Simulation summary

1. Al7 P4 Sb3 [#146], neutral V_{Sb} center, periodic cell with 42 atoms: HSE06 calculated largest eigenvalue gap in the neighborhood of the Fermi level 0.652 eV, calculated E_gap (HOMO-LUMO) 0.566 eV, net magnetic moment of the simulation cell (spin only) 1 μ_B, highest spin moment of any atom 0.114 μ_B
2. SnS2 [Fd-3m], Mg substituting for Sn, 6.25% Mg: DD-PBE0 calculated largest eigenvalue gap in the neighborhood of the Fermi level 1.366 eV, net magnetic moment of the simulation cell (spin only) 2 μ_B, highest spin moment of any atom 0.186 μ_B [measured: SnS2 (P-3m1): band gap = 2.28 eV (single crystal, p-type, halogen-free vapor transport, 5% excess sulfur)]
3. BeZnTe2 [P-4m2], neutral Te vacancy, 32-atom cell: revPBE0 calculated largest eigenvalue gap in the neighborhood of the Fermi level 3.219 eV, calculated E_gap (HOMO-LUMO) 3.219 eV
4. Ge1 In2 O6 Zn1 [#146], Cd_{In} center (site 1 of 2), 1/8 substitution: DSH (remark: doubtful: the run may have ended in a false, metastable or unconverged electronic or spin state) calculated largest eigenvalue gap in the neighborhood of the Fermi level 2.869 eV, calculated E_gap (HOMO-LUMO) 0.000 eV, highest spin moment of any atom 0.187 μ_B